DFT results

According to HSE, AuAg2SnBi (P3m1) (on the lattice of AuIn2SnBi) has a calculated E_gap of 0.00 eV.
At the MACE-MPA-0 (machine-learned potential) level, trigonal TaNb3C2N2 (No. 156) shows an elastic constant C44 of 68.88 GPa, a νH of 0.351, a polycrystalline P-wave velocity of 7.177 km s⁻¹, a polycrystalline transverse sound velocity of 3.441 km s⁻¹ and a ΘD (elastic) of 513.3 K.
According to r2SCAN+rVV10, tetragonal HfPdAg (No. 107) (+1% uniaxial strain along [110]) has an average DOS within approximately ±0.2 eV of the Fermi level of 0.339 states/eV per atom and a mean Fermi speed of 5.706 10⁵ m/s.
According to r²SCAN, orthorhombic HfMoCo2Si4 (No. 47) has an average DOS within approximately ±0.2 eV of the Fermi level of 0.504 states/eV per atom.